Computed values

| formula | space group | system | functional | remark | result |
|---|---|---|---|---|---|
| tetragonal CoNi$_{7}$Si$_{2}$ | I4/mmm, no. 139 | - | MACE-MPA-0 (machine-learned potential) | not the ground state | formation energy -0.21 eV/atom |
| monoclinic Rb$_{3}$SiTe$_{3}$ | C2/m, no. 12 | - | SevenNet-0 (machine-learned potential) | - | shear modulus (Hill average) 5.32 GPa; Young's modulus (Hill average) 13.59 GPa; Poisson's ratio (Hill average) 0.279; longitudinal speed of sound in a polycrystal 2.171 km/s; transverse speed of sound in a polycrystal 1.203 km/s; elastic Debye temperature 113.8 K |
| trigonal Br$_{3}$Cs$_{2}$I$_{3}$Mo | P$\bar{3}$m1, no. 164 | +2% biaxial strain in the (0001) plane | r²SCAN | - | lattice constant a 8.071 Å; lattice constant c 12.99 Å; density 4.452 g/cm³; mean distance to the nearest neighbour 2.951 Å; shortest distance from I to its first shell of neighbours 2.777 Å; longest distance from I to its first shell of neighbours 2.777 Å |
| trigonal Li$_{2}$Se$_{2}$Sr | P$\bar{3}$m1, no. 164 | - | TASK | - | calculated band gap 4.47 eV |